Calculated properties

## rhombohedral BiSbSe3 (space group R3m, no. 160), 2D sheet, 2-layer
HSE06+D3(BJ) results
remark: doubtful
EA: 5.1 eV